{"compound": "HgCd(SH)SCl", "space_group": "P21/m", "system": "(001) surface", "method": "HSE06, as a correction to r²SCAN+rVV10", "IP (HSE06, most stable facet) [eV]": 6.28, "HSE06 electron affinity [eV]": 4.06}
{"compound": "HgCdZn(SH)S2Cl", "space_group": "P-1", "system": "(001) surface", "method": "HSE06, as a correction to r²SCAN+rVV10", "remark": "about 1.2 eV less on a face of like energy", "IP (HSE06, most stable facet) [eV]": 7.59, "HSE06 electron affinity [eV]": 5.08}
{"compound": "InPSe2S2", "space_group": "C2", "system": "(100) surface", "method": "HSE06, as a correction to r²SCAN+rVV10", "remark": "about 0.4 eV more on a face of like energy", "IP (HSE06, most stable facet) [eV]": 6.67, "HSE06 electron affinity [eV]": 3.98}
{"compound": "TlErZnS3", "space_group": "#63", "system": "(010) slab", "method": "HSE06, with the vacuum from r²SCAN+rVV10", "remark": "4f levels left out", "IP (HSE06, most stable facet) [eV]": 4.94}
{"compound": "Hg3SiS2F6", "space_group": "P-3m1", "system": "(0001) surface", "method": "HSE06, as a correction to r²SCAN+rVV10", "IP (HSE06, most stable facet) [eV]": 8.80, "HSE06 electron affinity [eV]": 4.38}
{"compound": "Ac5Mg2AlSi2N10", "space_group": "#11", "system": "(001) slab", "method": "HSE06, as a correction to r²SCAN+rVV10", "IP (HSE06, most stable facet) [eV]": 2.95, "HSE06 electron affinity [eV]": 1.23}
{"compound": "lanthanum oxycyanamide", "space_group": "#64", "system": "(100) slab", "method": "HSE06, with the vacuum from r²SCAN", "IP (HSE06, most stable facet) [eV]": 7.13, "HSE06 electron affinity [eV]": 2.29}
{"compound": "NiFeZr8Ru7Te8", "space_group": "#216", "system": "(110) slab", "method": "HSE06, as a correction to r²SCAN+rVV10", "remark": "a learned potential puts a cut that couldn't be used 0.15 J/m² lower", "IP (HSE06, most stable facet) [eV]": 3.84, "HSE06 electron affinity [eV]": 2.80}
{"compound": "Cs2Li2SeS", "space_group": "Pmma", "system": "(001) surface", "method": "HSE06, as a correction to r²SCAN", "IP (HSE06, most stable facet) [eV]": 2.59, "HSE06 electron affinity [eV]": -0.87}
{"compound": "RbLiO", "space_group": "#129", "system": "(001) slab", "method": "HSE06, as a correction to r²SCAN", "IP (HSE06, most stable facet) [eV]": 1.57, "HSE06 electron affinity [eV]": -0.18}
{"compound": "Cr2TiO8", "space_group": "P-3m1", "system": "(0001) surface", "method": "HSE06, as a correction to r²SCAN+rVV10", "IP (HSE06, most stable facet) [eV]": 9.43, "HSE06 electron affinity [eV]": 6.65}
{"compound": "CsYTiNbO6F", "space_group": "#4", "system": "(001) slab", "method": "HSE06, as a correction to r²SCAN", "IP (HSE06, most stable facet) [eV]": 5.22, "HSE06 electron affinity [eV]": 0.36}
{"compound": "YIrW3Se12", "space_group": "P312", "system": "(0001) surface", "method": "HSE06, as a correction to r²SCAN+rVV10", "IP (HSE06, most stable facet) [eV]": 5.91, "HSE06 electron affinity [eV]": 4.53}
{"compound": "HgZnGeS4", "space_group": "I-4", "system": "(101) surface", "method": "HSE06, as a correction to r²SCAN+rVV10", "IP (HSE06, most stable facet) [eV]": 7.04, "HSE06 electron affinity [eV]": 4.12}
{"compound": "La3WO6(BO3)", "space_group": "#173", "system": "(21-30) slab", "method": "HSE06, with the vacuum from r²SCAN", "IP (HSE06, most stable facet) [eV]": 7.33, "HSE06 electron affinity [eV]": 2.47}
{"compound": "Cd2Sn3S8", "space_group": "#166", "system": "(0001) slab", "method": "HSE06, as a correction to r²SCAN+rVV10", "IP (HSE06, most stable facet) [eV]": 7.12, "HSE06 electron affinity [eV]": 5.46}